Simulation summary

Cr$_2$TiO$_4$F$_2$ (P4$_2$/mnm, #136); DFT-PBE; average volume per atom: 10.6 A^3/atom
As$_2$O$_3$ (P1, #1); r²SCAN+D4; ρ: 3.88 g/cm^3 [experimental value: As2O3 (cubic (arsenolite), Fd-3m): density = 3890 kg/m³]
BaZn$_2$ (Imma, #74); DFT-PBEsol; ρ: 6.08 g/cm^3; density of states at the Fermi level: 0.58 per eV per atom
TiHg (P4/mmm, #123); DFT-PBE; largest site-resolved magnetic moment: 0.79 Bohr magnetons; μ_0M_s: 0.00 T; unsigned degree of spin polarisation at E$_F$: 0.0 %; energy of the lowest non-ferromagnetic order relative to the ferromagnetic state: -3 meV per magnetic atom